When Sc6CSe3 (#14) is calculated with r2SCAN, the field gradient Vzz (C) is -0.59 ×10²¹ V/m² and the field gradient's asymmetry (C) is 0.75.